Simulation summary

1. Ir$_3$Ru [P$\bar{6}$m2, No. 187], Cu-for-Ir substitution (next to 12 Ir), 1 in 27: DFT (PBEsol) (remark: doubtful) substitution energy 0.39 eV
2. CoFe$_3$Ir$_4$Zr$_4$ [P2/m, No. 10]: DFT (PBEsol) net moment 0.47 μB per atom
3. Ru$_4$VSc$_3$ [P4/mmm, No. 123]: optB88-vdW density of states within about 0.2 eV of the Fermi level 0.474 states/eV per atom
4. γ-Nb4N3 [I4/mmm], Ta substituting for Nb (5-fold site), 1 in 20: DFT (PBEsol) density of states within about 0.4 eV of the Fermi level 0.397 states/eV per atom
5. Al$_2$In$_3$PSb$_4$ (11$\bar{2}$0) surface [R3m, No. 160], 6.6 Å film: PBEsol+D3 (remark: doubtful: it includes the strain energy of another functional's geometry) surface energy 0.69 J/m²
6. Li$_4$SiGeS$_6$ [Cm, No. 8]: PET-MAD-S 1.6 (machine-learned potential) shear modulus (Hill average) 16.50 GPa, Young's modulus (Hill average) 43.43 GPa, highest zone-centre vibration of the computed cell 583.8 cm⁻¹, Poisson's ratio (Hill average) 0.316, longitudinal speed of sound in a polycrystal 5.225 km/s, transverse speed of sound in a polycrystal 2.709 km/s
7. Hg$_2$Cd$_2$SrBa [Imm2, No. 44]: rMS-RPBEl (remark: doubtful: it includes the strain energy of another functional's geometry) energy of mixing from BaSrHg4 and BaSrCd4 in the F-43m structure -15.22 meV/atom
8. Pd$_4$HfCa$_3$ [P4/mmm, No. 123], Zr-for-Hf substitution, 1 in 4: DFT (PBEsol) substitution energy 0.04 eV
9. Mo$_8$W$_2$Ta (001) surface [C2/m, No. 12], 11.9 Å film: r2SCAN+SOC (remark: doubtful: it includes the strain energy of another functional's geometry) surface energy 3.50 J/m²
10. ZnPdTi$_2$ [F$\bar{4}$3m, No. 216], Mn-for-Ti substitution (next to 4 Pd and 4 Ti), 1 in 16: HSE12s density of states within about 0.4 eV of the Fermi level 0.550 states/eV per atom, spin polarisation near the Fermi level 15.05 %, net spin moment of the cell 25.24 μB, largest spin moment on one atom 4.510 μB
11. Cr$_8$WNb$_3$ [P3m1, No. 156], Zr-for-Nb substitution (next to 12 Cr, 3 Nb and 1 W), 1 in 9: OFR2 (remark: doubtful: it includes the strain energy of another functional's geometry) substitution energy 0.08 eV
12. AgPtZrMg [F$\bar{4}$3m, No. 216]: EAM (force field) bulk modulus 146 GPa
13. AuPt$_5$V$_4$ (110) surface [P4/mmm, No. 123], 7.6 Å film: r2SCAN+SOC work function 4.94 eV
14. Cu (copper) [R$\bar{3}$m, No. 166], (0001) facet, 12.4 Å film: r2SCAN+D3(BJ) density of states within about 0.2 eV of the Fermi level 0.305 states/eV per atom
15. Sr3Ca3HfO8 [C2/m]: DFT (PBEsol) mean electron mass 0.67 electron masses
16. CaSc2Zn9 [C2/m], neutral Zn-on-Sc antisite, 36-atom cell, from the pure elements: r2SCAN+D3(BJ)-ATM defect formation energy 1.18 eV